orthorhombic GaLaO3, point defect Al_Ga, 1 out of 8 by r2SCAN+rVV10 => substitution energy E_sub -3.2 eV
A15 Nb3Si (Pm-3n), point defect Ru_Nb, 1 out of 24 by PBEsol => substitution energy E_sub -0.8 eV
rhombohedral Sb2S2Se (R3m), point defect O_Se, 1 out of 7 by HSE06+D3(BJ) (remark: doubtful: it includes the strain energy of another functional's geometry) => substitution energy E_sub -0.7 eV
LaIr2SnSb (Cmme), In substituting for Sn, 1 in 6 by PBEsol => substitution energy E_sub 0.4 eV
alpha-SnO (P4/nmm), point defect C_O, 1 out of 16 by HSE06 (remark: doubtful: it includes the strain energy of another functional's geometry) => substitution energy E_sub 6.2 eV
hexagonal Bi3Ag2Au3 (P63/mcm), point defect Zn_Ag, 1 out of 8 by PET-OMAD-S (machine-learned potential) => substitution energy E_sub -0.2 eV
rhombohedral FeLa2LiO6 (R-3), point defect Be_Fe, 1 out of 4 by PBEsol (remark: not the ground state; doubtful: the cell isn't fully relaxed) => substitution energy E_sub 3.1 eV
orthorhombic RhIr4La2Ge3 (C222), point defect Fe_Ir (site 1 of 3), 1 out of 12 by r2SCAN-L (remark: doubtful: it includes the strain energy of another functional's geometry) => substitution energy E_sub 1.4 eV
cubic AlCo2Si (Fm-3m), point defect As_Si, 1 out of 8 by PBEsol => substitution energy E_sub 1.8 eV
hexagonal PdBaTe (P63/mmc), point defect Y_Ba, 1 out of 8 by r2SCAN+D3(BJ) => substitution energy E_sub 1.6 eV
Ti3TaAl4 (C2/m), Zn substituting for Al (site 1 of 2), 1 in 16 by r2SCAN => substitution energy E_sub 0.5 eV
tetragonal FeYSi (P4/nmm), point defect Ti_Y, 1 out of 8 by OFR2 (remark: doubtful: it includes the strain energy of another functional's geometry) => substitution energy E_sub 0.3 eV
trigonal NbB2 (P-3m1), point defect Pb_Nb, 1 out of 18 by HSE06 => substitution energy E_sub 8.8 eV
ScHf2Al9 (P4/mmm), Ga substituting for Al (site 4 of 4), 1 in 36 by r2SCAN => substitution energy E_sub 0.0 eV
hexagonal CuY3Mg3Si2 (P-62m), point defect Hf_Y, 1 out of 9 by MACE-MPA-0 (machine-learned potential) => substitution energy E_sub 0.8 eV
tetragonal AlTa4Ge (P4/mcc), point defect Nb_Ta, 1 out of 16 by r2SCAN+SOC (remark: doubtful: it includes the strain energy of another functional's geometry) => substitution energy E_sub 0.0 eV
hexagonal GaZr3N2 (P63/mmc), point defect As_N, 1 out of 12 by PBEsol => substitution energy E_sub 3.8 eV
zircon VLuO4, point defect Te_V, 1 out of 8 by HSE06 => substitution energy E_sub 7.8 eV
tetragonal AlPd3 (P4/mbm), point defect Si_Al, 1 out of 8 by PBEsol => substitution energy E_sub 0.2 eV
tetragonal Ga2Mg6Sr (P4/mmm), point defect Cd_Mg (site 1 of 3), 1 out of 24 by PET-MAD-S 1.6 (machine-learned potential) => substitution energy E_sub -0.3 eV
tetragonal Pt2Ge (I4/mmm), point defect Bi_Ge, 1 out of 8 by r2SCAN+SOC => substitution energy E_sub 2.1 eV
monoclinic Al2Ga3P2As3 (Cm), point defect Pb_Al (site 2 of 2), 1 out of 6 by r2SCAN => substitution energy E_sub 2.6 eV
Ga2Al4AsSb5 (Pmm2), Pb substituting for Ga, 1 in 8 by rev-vdW-DF2 (remark: doubtful: it includes the strain energy of another functional's geometry) => substitution energy E_sub 1.2 eV
monoclinic In5Ag4 (C2/m), point defect Zn_In (10-fold site), 1 out of 15 by r2SCAN => substitution energy E_sub 0.1 eV